DFT results

crystal; case; method; remark; quadrupole coupling C_Q of ¹⁷O [MHz]
low-density amorphous structure of InGaZnO4 at 5.53 grams per cubic centimetre; O atom (bonded to 3 In and 1 Ga at 1.84 to 2.61 Å), sample 5, generated by quenching, no defect introduced; LAK on r²SCAN geometries; "such values missed their lab check; a learned potential made the glass"; 3.27